Simulation summary

* Si(001) + 3 O + 3 H (structure 21842a): PBEsol E − E_start -2.56 eV
* HfO2: monoclinic HfO2 with 2 N and 1 O added, structure f2ef5c: PBEsol E − E_start -0.50 eV